Computed values

GGA-PBEsol gives B-tantalum(V) oxide ([001], [010] shear strain component = +6.75%) (remark: doubtful) a hole effective mass (harmonic mean over directions) of 4.282 m0.

r²SCAN gives chalcopyrite zinc tin diphosphide a hole effective mass (harmonic mean over directions) of 0.185 m0.

GGA-PBEsol gives Nb<sub>3</sub>Se<sub>4</sub> (niobium selenide) in P6<sub>3</sub>/m (fixed Nb<sub>3</sub>Te<sub>4</sub> cell) a mean density of states in a window of roughly ±0.4 eV centred on E<sub>F</sub> of 0.582 states/eV per atom, a Hill shear modulus of 23.46 GPa, a Young's modulus (Voigt–Reuss–Hill average) of 53.54 GPa, a C11 of 36.92 GPa, a C12 of 4.91 GPa and a C13 of 21.80 GPa.

GLLB-SC gives InAlGa2O6 in R3 (+3% uniaxial strain along [1-100]) a calculated energy gap of 4.31 eV.

PBE+D3(BJ) predicts that Zn2SSe in R-3m has a mean density of states in a window of roughly ±0.2 eV centred on E<sub>F</sub> of 0.190 states/eV per atom.

GGA-PBEsol predicts that BiTe3 in R3m has an atomic volume of 31.5 Å³ per atom.

r²SCAN predicts that SnSi2 in Fm-3m has a mean density of states in a window of roughly ±0.2 eV centred on E<sub>F</sub> of 0.556 states/eV per atom, a Fermi velocity averaged over the Fermi surface of 11.76 10⁵ m/s and a relative total energy (P3m1 phase taken as zero) of 732.7 meV/atom.

MACE-MPA-0 (machine-learned potential) predicts that Ba3ZrTi2O9 in Pmm2 (+2% uniaxial strain along [001], other dimensions held) has a strain-induced change in total energy of 2.387 meV/atom and a uniaxial normal stress (compression negative) of 2.557 GPa.